DFT (PBEsol) predicts that Sc2Co8Ni13B6 (space group Fm-3m) has a crystal density of 8.15 g/cm3 and a total density of states (TDOS) at EF of 0.93 per eV per atom.

DFT (r2SCAN) predicts that SnNiSc (space group Pnma, #62) has a crystal density of 6.84 g/cm3, an energy above the convex hull of competing phases of -21 meV per atom, a cohesive energy of 4.63 eV atom⁻¹ and a total density of states (TDOS) at EF of 0.44 per eV per atom.

r2SCAN+U+rVV10 gives NiLiO2 (space group C2/m, #12) a crystal density of 4.90 g/cm3 and an energy above the convex hull of competing phases of 9 meV per atom. In the lab, NiLiO2 (R-3m) shows a density of 4.78 g/cm³.

r2SCAN+U gives RuMnO4 (space group P2/c, #13) a crystal density of 6.14 g/cm3, an energy above the convex hull of competing phases of 20 meV per atom and a total density of states (TDOS) at EF of 0.24 per eV per atom.

DFT (r2SCAN) predicts that Mg2Rh3Bi (space group Immm) has a crystal density of 9.80 g/cm3, a cohesive energy of 4.09 eV atom⁻¹ and a total density of states (TDOS) at EF of 0.41 per eV per atom.

DFT (PBE) gives SnYP2 (space group P4/nmm, #129) a crystal density of 4.87 g/cm3, an energy above the convex hull of competing phases of 93 meV per atom, a cohesive energy of 4.34 eV atom⁻¹ and a total density of states (TDOS) at EF of 0.19 per eV per atom.

DFT (PBEsol) predicts that SnCa2SrS4 (space group P2/m, #10) has a crystal density of 3.59 g/cm3.

r2SCAN+U gives RbCoCl3 (space group Pm-3m) a crystal density of 3.48 g/cm3 and an energy above the convex hull of competing phases of 22 meV per atom.

r2SCAN+rVV10 gives NaRb5Se3 (space group Amm2, #38) a crystal density of 3.64 g/cm3, an energy above the convex hull of competing phases of 25 meV per atom and a cohesive energy of 2.74 eV atom⁻¹.

DFT (PBE) gives Na2GeTeO6 (space group R3, #146) a crystal density of 4.50 g/cm3, an energy above the convex hull of competing phases of -37 meV per atom and a cohesive energy of 4.21 eV atom⁻¹.

r2SCAN+U predicts that MoVCr2O8 (space group Cm, #8) has a crystal density of 5.07 g/cm3 and an energy above the convex hull of competing phases of 38 meV per atom.

r2SCAN+D4 predicts that AlSO2Cl3 (space group P-1) has a crystal density of 2.10 g/cm3 and an energy above the convex hull of competing phases of 44 meV per atom.

r2SCAN+rVV10 gives delafossite NbCuN2 a crystal density of 6.23 g/cm3, an energy above the convex hull of competing phases of 149 meV per atom and a cohesive energy of 5.74 eV atom⁻¹.

DFT (r2SCAN) predicts that LaBe2H7 (space group R-3) has a crystal density of 2.98 g/cm3, an energy above the convex hull of competing phases of 26 meV per atom and a cohesive energy of 3.09 eV atom⁻¹.

DFT (r2SCAN) predicts that NaF6B (space group P-1, #2) has a crystal density of 2.33 g/cm3 and a cohesive energy of 3.94 eV atom⁻¹.

DFT (r2SCAN) predicts that Pt4CaSi3 (space group P4/mmm, #123) has a crystal density of 11.34 g/cm3, a cohesive energy of 5.75 eV atom⁻¹ and a total density of states (TDOS) at EF of 0.50 per eV per atom.

DFT (r2SCAN) predicts that CaKSb (space group P4/nmm, #129) has a crystal density of 2.85 g/cm3, an energy above the convex hull of competing phases of -77 meV per atom and a cohesive energy of 2.82 eV atom⁻¹.

DFT (r2SCAN) predicts that Cs2LiFeC6N6 (space group Fm-3m, #225) has a crystal density of 2.76 g/cm3, an energy above the convex hull of competing phases of 115 meV per atom and a cohesive energy of 5.33 eV atom⁻¹.

DFT (r2SCAN) gives Ni3Y2 (space group Cmce, #64) a crystal density of 6.79 g/cm3, a cohesive energy of 4.80 eV atom⁻¹ and a total density of states (TDOS) at EF of 0.64 per eV per atom.

DFT (r2SCAN) gives Al6Ga3V (space group P6_3/m, #176) (no spin) a crystal density of 4.07 g/cm3, a cohesive energy of 3.38 eV atom⁻¹ and a total density of states (TDOS) at EF of 0.45 per eV per atom.

DFT (r2SCAN) gives CeRu3B2 (space group P6/mmm) a crystal density of 9.79 g/cm3, an energy above the convex hull of competing phases of -23 meV per atom, a cohesive energy of 6.41 eV atom⁻¹ and a total density of states (TDOS) at EF of 0.65 per eV per atom.

DFT (r2SCAN) gives LiMnTe2 (space group Pc) a crystal density of 4.76 g/cm3, an energy above the convex hull of competing phases of 181 meV per atom, a cohesive energy of 2.90 eV atom⁻¹ and a total density of states (TDOS) at EF of 0.26 per eV per atom.

DFT (r2SCAN) predicts that β-Fe2O3H3Cl has a crystal density of 3.29 g/cm3, an energy above the convex hull of competing phases of 42 meV per atom and a cohesive energy of 4.06 eV atom⁻¹.

DFT (r2SCAN) gives Mo2VN3 (space group P6_3/mcm, #193) a crystal density of 8.28 g/cm3, a cohesive energy of 5.78 eV atom⁻¹ and a total density of states (TDOS) at EF of 0.48 per eV per atom.